Simulation summary

## aqueous-phase scission of the Si-C linkage by HF in the Si(OH)3-CH3 cluster representing a low-κ SiCOH dielectric, microsolvated by 3 extra waters, 1 mol/L etchant, associative route, not the most favorable path found
r2SCAN-D4/SMD//B3LYP-D4 results
remark: this method missed its lab check
activation free energy at 25 °C (largest rise from the reactants or any earlier minimum): 152.7 kJ/mol

## NH2/NH-terminated amorphous Si3N4 (4.3 NH2/nm², 4.3 NH/nm²), reaction C2H5S2* → C2H4S + S* + H* at a full inhibitor layer of 1,2-ethanedithiol (bound by ethanedithiol + NH2* → C2H5S2* + NH3; 3.4 per nm²), cell footprint 1.16 nm²
transition-state theory on rev-vdW-DF2//r2SCAN+rVV10 results
remark: r2SCAN+rVV10 missed its lab check on layers' densities and losses; its edge-sharing tetrahedra may be unusually reactive; one patch of a glass that a learned potential made; other bonds change too; the reference surface relaxed to a lower form; the slab has a lower form
log10(r_net / s⁻¹) per site at 150 °C, competing reactions neglected: -11.2
log10(r_net / s⁻¹) per site at 250 °C, competing reactions neglected: -6.7
log10(r_net / s⁻¹) per site at 350 °C, competing reactions neglected: -3.6
log10(r_net / s⁻¹) per site at 450 °C, competing reactions neglected: -1.4

## indium gallium oxide (amorphous, 1 In per 1 Ga), O atom (neighbours In at 2.04 Å (which has 3 O), In at 2.07 Å (5 O), In at 2.10 Å (6 O); 2.98 Å from the defect) at an O vacancy holding one H (charge 0; as H on metal; the missing O was bonded to 1 In and 2 Ga; nearest metals In at 1.6 Å, Ga at 2.0 Å, Ga at 2.7 Å, Ga at 3.5 Å and In at 3.7 Å)
r2SCAN results
remark: not checked against measurements; a learned potential made the glass; this form is never the stable one in HSE06
isotropic component of the ¹⁷O hyperfine tensor: -38.1 MHz
oxygen-17 principal hyperfine parameter A of smallest magnitude: -25.4 MHz
¹⁷O HFC tensor principal value of intermediate magnitude: -25.9 MHz
¹⁷O hyperfine coupling A_zz (largest-magnitude principal value): -63.0 MHz

## amorphous phase of InGaZnO4 (3 K/ps quench), Ga atom (neighbours O at 1.79, 1.80 and 1.85 Å; H at 1.68 Å; nearest metal Zn at 2.96 Å; 1.64 Å from the defect) at an O vacancy holding one H (charge +1; as H on metal; the missing O was bonded to 2 In, 1 Ga and 1 Zn; nearest metals Ga at 1.6 Å, Zn at 2.0 Å, In at 2.2 Å, In at 2.6 Å and Zn at 3.3 Å)
HSE06 on r2SCAN geometries results
remark: such values missed their lab check; a learned potential made the glass
NQCC C_Q for Ga-71: 22.9 MHz
asymmetry parameter η of the electric field gradient tensor: 0.81

## La-doped wurtzite GaN with La on 16.7% of cation sites, (0001) growth plane, +2% biaxial strain, one quasi-random Ga40La8N48 simulation cell, free of domain walls
PBEsol results
remark: not checked against measurements
e33: 1.23 C m⁻²
e31: -0.39 C m⁻²
e15: -0.32 C m⁻²
e31,f piezoelectric coefficient of a substrate-clamped film: -0.84 C m⁻²

## non-crystalline SiO2 of normal mass density from a bond-switching simulation, reaction Si-O + H2O → Si-OH + H-O of one molecule with one Si-O bond, for one 1.61 Å bond taken as typical, leaving O linking 2 Si at 166°, attacked Si 4-fold coordinated by O, before uptake of the gas molecule
r2SCAN+rVV10 results
remark: the glass is a bond-switching model
Bader charge on the attacked Si atom: 3.28 e
q_Bader(leaving O): -1.64 e

## clean (110) surface of molybdenum, reaction Mo(MeCp)(CO)2(NO) → O* + C8H7MoNO2* (Mo(MeCp)(CO)2(NO) = dicarbonyl(methylcyclopentadienyl)(nitrosyl)molybdenum) at a full inhibitor layer of acetic acid (bound by AcOH → C2H3O* + O* + ½ H2; 3.9 per nm²), less one molecule per cell,, 1.54 nm² periodic slab, gas held at 10 Pa
transition-state theory on optB88-vdW//r2SCAN+rVV10 results
remark: not checked against measurements; an unconfirmed saddle; with estimated vibrations
lg(k_rev/s⁻¹), T = 250 °C: -5.7
log10 γ (γ = reaction probability per collision) at 250 °C: 0.0

## elemental ruthenium (Ru) (P6_3/mmc), Mn substituting for Ru at the unstable stacking fault for 1/3[1-100] slip on (0001)
r2SCAN results
remark: not checked against measurements; the reference site may not be converged; this method probably overstates the magnetism
ΔE_seg (site adjacent to the fault plane, nearest position, negative = segregation favored): -0.364 eV
Δγ per 1% of sites (dilute random solution estimate): -18.6 mJ/m²

## the gas-phase reaction Al(dmap)I2 → Al(CH3)I2 + CH3N(CH3)CH2CHO, dmap: 1-dimethylamino-2-propoxide
PBE0-D3(BJ) results
imaginary-mode wavenumber at the first-order saddle point, sign dropped: 321 cm-1
d(C–C) at the saddle point for the bond being cleaved: 2.266 Å
stretched Al-O bond length in the TS geometry (bond breaking): 1.908 Å
forming Al-C bond distance at the TS: 2.088 Å

## an intermediate of the gas-phase reaction Hf(CH3O)(MeCp)2(CH3) + cyclo[OSiH2OSiH2] → Hf(OSiH2OSiH2OCH3)(MeCp)2(CH3), singlet, with both the old and the new bonds; second reactant: a molecular model of a siloxane ring of two Si; surface modeled: silica
ωB97X-D3(BJ) results
S − S(separated reactants) at 298 K and 1 bar: -198.7 J/(mol K)
Σq_Hirshfeld (atoms of reactant 1): 0.20 e

## a single Mo adatom at a close-packed step of Cu(100)
transition-state theory on r2SCAN+rVV10 results
remark: this method missed its lab check on barriers; the adatom is metastable, as it's lower once it enters or rearranges the surface
rate constant k(25 °C) per path for terrace hops: 120000 s⁻¹
rate constant k(100 °C) per path for terrace hops: 3.5e+06 s⁻¹
rate constant k(250 °C) per path for terrace hops: 1.7e+08 s⁻¹
rate constant k(400 °C) per path for terrace hops: 1.5e+09 s⁻¹

## gaseous HfF3, 10 Pa in 100 Pa of N2
unimolecular rate theory on CCSD(T)//PBE0-D3(BJ) results
remark: the same calculation in ωB97M-V missed its lab check on main-group rates
lg(k_upper / s⁻¹) at 100 °C, one-step unimolecular decomposition, sum over channels: -74.6
lg(k_upper / s⁻¹) at 200 °C, one-step unimolecular decomposition, sum over channels: -56.0
lg(k_upper / s⁻¹) at 300 °C, one-step unimolecular decomposition, sum over channels: -43.9
lg(k_upper / s⁻¹) at 400 °C, one-step unimolecular decomposition, sum over channels: -35.5